Simulation summary

Task: estimate the r2SCAN result for an interstitial Nb solute atom in hydrogen-containing amorphous silicon nitride (SiN:H, 20% H) (charge state q = +3, lowest-energy site per supercell, averaged over supercells) (remark: this method missed its lab check; the glass is a bond-switching model; the guest binds to a flaw of the glass in some cells).
Answer: distance from Nb to its nearest atom 1.99 Å